Calculations on randomly placed Al atoms on Ti sites in TiAl [P4/mmm] (2.9 per 100 lattice sites, or 6% of the Ti sites) with GGA-PBEsol yield a Fermi-level DOS per atom of 0.79 states/(eV atom).
With GGA-PBEsol, we obtain for amorphous Ir80P20 (melt-quenched) (remark: a learned potential made the glass) a DOS(EF) of 0.82 states/(eV atom).
With LDA on PBEsol geometries, we obtain for N atoms dispersed at random in the lattice interstices of Ir [Fm3̄m] (2.9 per 100 lattice sites) a Fermi-level DOS per atom of 0.90 states/(eV atom).
Calculations on a free-standing 1.06 nm thick (110) film of IrAl [Pm-3m] (5 atomic layers, with 7.9 H atoms/nm² adsorbed in an ordered layer on the top face) with RPBE on rescaled r2SCAN geometries yield a Fermi-level DOS normalized per conductor atom of 0.255 states/(eV atom).
Calculations on a freestanding 0.44-nm-diameter nanowire oriented along the [001] direction of PtSi [Pnma] (6 atoms per repeat, as Pt3Si3) with r2SCAN meta-GGA (remark: partly reconstructed from the ideal cut) yield a smearing-broadened DOS(EF) for an in-gap Fermi level of 0.0002 states/(eV atom).
With PBEsol on rescaled r2SCAN geometries, we obtain for a freestanding 0.47-nm-diameter nanowire oriented along the [010] direction of IrSi [Pnma] (4 atoms per repeat, as Ir2Si2) a Fermi-level DOS per atom of 0.499 states/(eV atom).
Calculations on randomly placed Hf vacancies in Al3Hf [I4/mmm] (D022 structure, 6.2 per 100 lattice sites, or 25% of the Hf sites) with r2SCAN on PBEsol geometries yield a Fermi-level DOS per atom of 0.35 states/(eV atom).
With PBEsol on rescaled r2SCAN geometries, we obtain for a substrate-free layer, 0.75 nm thick, parallel to the (100) plane of RuAl [Pm3̄m] (5 atomic layers, both faces Al-terminated, with 5.6 Cl atoms/nm² adsorbed in an ordered layer on the top face) a Fermi-level DOS normalized per conductor atom of 0.364 states/(eV atom).
With RPBE on rescaled r2SCAN geometries, we obtain for a freestanding 0.49-nm-diameter nanowire oriented along the [111] direction of Ta [Im3̄m] (3 atoms per repeat) (remark: functionals differ widely on its moments) a Fermi-level DOS per atom of 1.77 states/(eV atom).
Calculations on a random distribution of nitrogen vacancies in W₂N [I4₁/amd] (12.0 per 100 lattice sites, or 36% of the N sites) with GGA-PBEsol yield a Fermi-level DOS per atom of 0.53 states/(eV atom).
Calculations on P randomly substituted for Si in CoSi₂ [Fm3̄m] (12.1 per 100 lattice sites, or 18% of the Si sites) with r2SCAN on PBEsol geometries yield a Fermi-level DOS per atom of 0.26 states/(eV atom).
With RPBE on rescaled r2SCAN geometries, we obtain for a substrate-free layer, 0.67 nm thick, parallel to the (110) plane of W [Im3̄m] (3 atomic layers, with 7 Cl atoms/nm² adsorbed in an ordered layer on the top face) a Fermi-level DOS normalized per conductor atom of 0.845 states/(eV atom).
Calculations on a substrate-free layer, 0.52 nm thick, parallel to the (100) plane of Co [Fm3̄m] (3 atomic layers) with RPBE on rescaled PBEsol geometries yield a Fermi-level DOS per atom of 1.76 states/(eV atom).
Calculations on a freestanding 1.26-nm-diameter nanowire oriented along the [100] direction of Mo [Im3̄m] (25 atoms per repeat) with r2SCAN meta-GGA yield a Fermi-level DOS per atom of 0.976 states/(eV atom).
With r2SCAN on PBEsol geometries, we obtain for amorphous Mo60Si15N25 (melt-quenched) (remark: a learned potential made the glass) a DOS(EF) of 0.53 states/(eV atom).
With RPBE on rescaled r2SCAN geometries, we obtain for a freestanding 2.66-nm-diameter nanowire oriented along the [110] direction of Al [Fm3̄m] (99 atoms per repeat) a Fermi-level DOS per atom of 0.435 states/(eV atom).
Calculations on a free-standing 2.29 nm thick (110) film of Rh [Fm-3m] (17 atomic layers) with PBEsol on rescaled r2SCAN geometries (remark: functionals differ widely on its moments) yield a Fermi-level DOS per atom of 1.41 states/(eV atom).
With RPBE on rescaled r2SCAN geometries, we obtain for a free-standing 1.05 nm diameter [100] nanowire of NiSi2 [Fm-3m] (36 atoms per repeat, as Ni12Si24) a Fermi-level DOS per atom of 0.292 states/(eV atom).
Calculations on a substrate-free layer, 0.74 nm thick, parallel to the (100) plane of RhAl [Pm3̄m] (5 atomic layers, both faces Al-terminated) with r2SCAN meta-GGA (remark: magnetic here, unlike the bulk, perhaps spuriously; functionals differ widely on its moments) yield a Fermi-level DOS per atom of 0.586 states/(eV atom).
With r2SCAN on PBEsol geometries, we obtain for N randomly substituted for C in TiC [Fm3̄m] (2.9 per 100 lattice sites, or 6% of the C sites) a Fermi-level DOS per atom of 0.14 states/(eV atom).
Calculations on a substrate-free layer, 0.44 nm thick, parallel to the (112̄0) plane of WC [P6̄m2] (3 atomic layers) with r2SCAN meta-GGA (remark: magnetic here, unlike the bulk, perhaps spuriously; functionals differ widely on its moments; another spin state competes) yield a Fermi-level DOS per atom of 0.591 states/(eV atom).
Calculations on randomly placed Si atoms on Ta sites in TaN [P-6m2] (11.8 per 100 lattice sites, or 24% of the Ta sites) with LDA on PBEsol geometries (remark: many defects may have changed form on relaxing) yield a Fermi-level DOS per atom of 0.19 states/(eV atom).
Calculations on a free-standing 0.66 nm thick (111) film of ZrN [Fm-3m] (5 atomic layers, both faces Zr-terminated) with RPBE on rescaled r2SCAN geometries yield a Fermi-level DOS per atom of 0.732 states/(eV atom).
With PBEsol on rescaled r2SCAN geometries, we obtain for a free-standing 0.95 nm diameter [2-1-10] nanowire of MoP [P-6m2] (16 atoms per repeat, as Mo8P8) a Fermi-level DOS per atom of 0.739 states/(eV atom).
Calculations on a random distribution of vanadium vacancies in VSi₂ [P6₂22] (5.8 per 100 lattice sites, or 17% of the V sites) with r2SCAN on PBEsol geometries yield a Fermi-level DOS per atom of 0.38 states/(eV atom).
With GGA-PBEsol, we obtain for chemical (antisite) disorder in Pd₂Al₃ [P3̄m1] (long-range order parameter 0.75, where 1 is ordered and 0 random) a Fermi-level DOS per atom of 0.28 states/(eV atom) and an energy per atom relative to the perfect crystal of 0.135 eV/atom.
Calculations on randomly placed Cl atoms on N sites in TiN [Fm-3m] (12.0 per 100 lattice sites, or 24% of the N sites) with r2SCAN on PBEsol geometries yield a Fermi-level DOS per atom of 0.48 states/(eV atom).
Calculations on a free-standing 2.27 nm thick (110) film of WSi2 [I4/mmm] (10 atomic layers) with RPBE on rescaled r2SCAN geometries yield a Fermi-level DOS per atom of 0.334 states/(eV atom).
Calculations on a substrate-free layer, 3 nm thick, parallel to the (010) plane of NiSi [Pnma] (18 atomic layers) with r2SCAN meta-GGA yield a Fermi-level DOS per atom of 0.272 states/(eV atom).
Calculations on Cu randomly substituted for Al in CuAl₂ [I4/mcm] (6.2 per 100 lattice sites, or 9% of the Al sites) with GGA-PBEsol yield a Fermi-level DOS per atom of 0.38 states/(eV atom).
Calculations on a random distribution of copper vacancies in CuAl [C2/m] (12.0 per 100 lattice sites, or 24% of the Cu sites) with GGA-PBEsol yield a Fermi-level DOS per atom of 0.27 states/(eV atom).
Calculations on a substrate-free layer, 1.07 nm thick, parallel to the (001) plane of TiSi₂ [Fddd] (with a the shortest axis and c the longest, 5 atomic layers) with RPBE on rescaled r2SCAN geometries (remark: functionals differ widely on its moments) yield a Fermi-level DOS per atom of 0.501 states/(eV atom).